Formula & Symmetry & Case & Method & Remark & Result \\
\hline
SrMgPt$_2$Sn(100) surface & I$\bar{4}$m2 & 4.3 Å thick & r²SCAN & doubtful & density of states within about 0.2 eV of the Fermi energy 0.673 states/eV per atom \\
WFeIr2 & I4/mmm & (100) surface, 7.7 Å film & r²SCAN & - & density of states within about 0.2 eV of the Fermi energy 0.972 states/eV per atom; spin polarisation of the electronic states near the Fermi level -11.97 %; maximum local spin moment 3.050 μ_B \\
Ga$_2$Sn$_2$Bi(100) surface & P4/mbm & 4.3 Å thick & LDA & - & density of states within about 0.2 eV of the Fermi energy 0.526 states/eV per atom \\
TaCo2Ni & - & (0001) film, about 12 Å thick (on the ordered crystal's own axes), with Ru for the outermost Co & PBEsol & - & density of states within about 0.2 eV of the Fermi energy 1.108 states/eV per atom \\
LaFe$_2$Si(11$\bar{2}$0) surface & R$\bar{3}$m & 4.0 Å thick & PBEsol+SOC & - & density of states within about 0.2 eV of the Fermi energy 1.254 states/eV per atom; maximum local spin moment 2.089 μ_B; highest atom-resolved orbital moment m$_L$ in absolute value 0.063 μ_B \\
Mg$_4$GaSn$_5$(101) surface & P4/mmm & 9.9 Å thick & r²SCAN & doubtful & density of states within about 0.2 eV of the Fermi energy 0.422 states/eV per atom \\
MgAg3 & - & (0001) film, about 7 Å thick, with Cu for the outermost Ag & PBEsol & doubtful & density of states within about 0.2 eV of the Fermi energy 0.630 states/eV per atom \\
RhZn & Pm-3m & (110) surface, 6.3 Å film & PBEsol & - & density of states within about 0.2 eV of the Fermi energy 1.022 states/eV per atom \\
Mg$_3$Pd$_2$Ag$_3$(10$\bar{1}$0) surface & P$\bar{6}$2m & 12.6 Å thick & optB88-vdW & - & density of states within about 0.2 eV of the Fermi energy 0.312 states/eV per atom \\
Rh$_8$Co(110) surface & I4/mmm & 11.3 Å thick & PBEsol & not the ground state & density of states within about 0.2 eV of the Fermi energy 1.569 states/eV per atom; spin polarisation of the electronic states near the Fermi level 3.78 %; maximum local spin moment 1.544 μ_B \\
Ti2Ge & P-62m & (10-10) surface, 6.0 Å film & r2SCAN+SOC & - & density of states within about 0.2 eV of the Fermi energy 1.549 states/eV per atom \\
LaRu$_2$SiAs(100) surface & I4mm & 12.6 Å thick & HSE06 & - & density of states within about 0.2 eV of the Fermi energy 0.292 states/eV per atom \\